Calculated properties

We ran HISS on an N vacancy with added O near the interface of SiO2 on the polar faces of GaN (interface 1 (SiO<sub>2</sub> on Ga-polar GaN(0001)), 1.3 Å into the GaN) (remark: one site in one model; the defect moves or rebonds away from this site; includes a wider rearrangement of the stack; not checked against measurements) and found that its binding energy of O relative to a free O atom (positive if bound), charge state 0 before and after binding is 7.14 eV, its binding energy of O relative to a free O atom (positive if bound), charge state -1 before and after binding is 7.14 eV and its binding energy with respect to free atomic oxygen for a Fermi level at the GaN conduction-band edge (positive means favourable) is 7.14 eV.

We ran HSE06 on a Si dangling bond (backed by three O) with added O near the interface of SiO2 on Si(001) (3.1 Å into the amorphous SiO2 from interface 1) (remark: one site in one model; the site was built around H, so may be tight; a lower structure may be missing; the defect moves or rebonds away from this site; not checked against measurements) and found that its binding energy of O relative to a free O atom (positive if bound), charge state -1 before and after binding is 7.49 eV, its binding energy relative to an isolated O atom with the Fermi level at the Si valence band maximum (positive = bound) is 5.71 eV, its BE relative to gas-phase atomic O (E<sub>F</sub> = (E<sub>C</sub> + E<sub>V</sub>)/2 of Si, positive = favorable binding) is 6.53 eV and its binding energy relative to an isolated O atom with the Fermi level at the Si conduction band minimum (positive = bound) is 7.10 eV.

We ran r²SCAN on a near-interfacial Si DB (three back bonds to C) with added O in a stack of SiO<sub>2</sub> on {0001}-oriented 4H-SiC (in the 4H-SiC, 0.8 Å away from interface 1 with SiO<sub>2</sub>, Si face (0001)) (remark: one site in one model; the site was built around H, so may be tight; a lower structure may be missing; the passivant also bonds to other atoms; not checked against measurements) and found that its binding energy of O relative to a free O atom (positive if bound), charge state -1 before and after binding is 7.40 eV, its energy gain on capture of a neutral O atom from vacuum (Fermi level at the centre of the 4H-SiC gap, positive if exothermic) is 6.03 eV and its oxygen binding energy referenced to the isolated atom in the n-type limit (Fermi energy at the CBM of 4H-SiC, positive if favorable) is 7.33 eV.

When a Si dangling bond (backed by two Si and one O) with added O near the interface of HfO2 on Si(001) (top interface HfO<sub>2</sub>/Si(001), no. 1, 0.5 Å on the Si side) is calculated with HISS (remark: one site in one model; the site was built around H, so may be tight; a lower structure may be missing; the passivant also bonds to other atoms; not checked against measurements), the binding energy of O relative to a free O atom (positive if bound), charge state -1 before and after binding is 6.88 eV, the binding energy relative to an isolated O atom with the Fermi level at the Si valence band maximum (positive = bound) is 5.10 eV, the BE relative to gas-phase atomic O (E<sub>F</sub> = (E<sub>C</sub> + E<sub>V</sub>)/2 of Si, positive = favorable binding) is 6.22 eV and the binding energy relative to an isolated O atom with the Fermi level at the Si conduction band minimum (positive = bound) is 6.88 eV.

When an N vacancy complexed with added oxygen near the interface of a Si<sub>3</sub>N<sub>4</sub> film with its Si(001) substrate (located in Si, interface 1 at a distance of 0.1 Å) is calculated with r²SCAN (remark: one site in one model; not checked against measurements), the binding energy of O relative to a free O atom (positive if bound), charge state +1 before and after binding is 8.47 eV, the binding energy of O relative to a free O atom (positive if bound), charge state 0 before and after binding is 8.29 eV, the binding energy of O relative to a free O atom (positive if bound), charge state -1 before and after binding is 7.91 eV, the binding energy relative to an isolated O atom with the Fermi level at the Si valence band maximum (positive = bound) is 8.47 eV, the BE relative to gas-phase atomic O (E<sub>F</sub> = (E<sub>C</sub> + E<sub>V</sub>)/2 of Si, positive = favorable binding) is 8.29 eV and the binding energy relative to an isolated O atom with the Fermi level at the Si conduction band minimum (positive = bound) is 8.09 eV.